{"formula": "VP2S6", "sg": "R3", "xc": "PBEsol+SOC", "density of states within about 0.2 eV of the Fermi level [states/eV per atom]": 0.563, "largest spin moment on one atom [μB]": 1.167, "largest orbital moment on one atom, in size [μB]": 0.056}
{"formula": "Y2PbSi", "sg": "Amm2", "xc": "MS1", "density of states within about 0.2 eV of the Fermi level [states/eV per atom]": 0.502, "mean Fermi velocity [10⁵ m/s]": 4.745}
{"formula": "Ti2CoAl5", "sg": "C2/m", "xc": "LDA (VWN)", "density of states within about 0.2 eV of the Fermi level [states/eV per atom]": 0.662}
{"formula": "RhCo3", "sg": "P-6m2", "case": "-0.5% uniaxial strain along [0001]", "xc": "DFT (LDA)", "density of states within about 0.2 eV of the Fermi level [states/eV per atom]": 1.333, "mean Fermi velocity [10⁵ m/s]": 2.542, "spin polarisation near the Fermi level [%]": -0.92, "largest spin moment on one atom [μB]": 1.628}
{"formula": "VReSe4", "sg": "Cm", "case": "at 6 GPa", "xc": "r²SCAN+rVV10", "density of states within about 0.2 eV of the Fermi level [states/eV per atom]": 0.333}
{"formula": "Nb3Ir", "sg": "Pm-3n", "xc": "DFT-r2SCAN", "density of states within about 0.2 eV of the Fermi level [states/eV per atom]": 0.602, "shear modulus (Hill average) [GPa]": 110.9, "Young's modulus (Hill average) [GPa]": 287.5, "elastic constant C11 [GPa]": 446.9, "elastic constant C12 [GPa]": 129.1, "elastic constant C44 [GPa]": 86.87}
{"formula": "ordered Hf2In0.5Ga0.5", "sg": "Cmmm", "case": "+2.4% uniaxial strain along [010], other dimensions held", "xc": "SCAN+rVV10", "density of states within about 0.2 eV of the Fermi level [states/eV per atom]": 0.382}
{"formula": "RuRhCo6", "sg": "Pmm2", "case": "-2% biaxial strain in the (001) plane", "xc": "DFT-PBEsol", "density of states within about 0.2 eV of the Fermi level [states/eV per atom]": 1.130, "spin polarisation near the Fermi level [%]": -5.40, "largest spin moment on one atom [μB]": 1.607, "mean in-plane stress, positive in tension [GPa]": -10.10}
{"formula": "PtRhNiAl3", "sg": "P4mm", "case": "+2.4% uniaxial strain along [110]", "xc": "BLYP", "density of states within about 0.2 eV of the Fermi level [states/eV per atom]": 0.441}
{"formula": "MgSn", "sg": "Pm-3m", "xc": "DFT-HSE06", "density of states within about 0.2 eV of the Fermi level [states/eV per atom]": 0.400}
{"formula": "Ti4GaC2O", "sg": "P-6m2", "xc": "HSEsol", "density of states within about 0.2 eV of the Fermi level [states/eV per atom]": 0.270}
{"formula": "L10 titanium aluminide", "case": "+1.5% uniaxial strain along [110]", "xc": "DFT-PBEsol", "density of states within about 0.2 eV of the Fermi level [states/eV per atom]": 0.928, "mean Fermi velocity [10⁵ m/s]": 3.604, "energy relative to the unstrained cell [meV/atom]": 1.259, "uniaxial stress, positive in tension [GPa]": 1.873}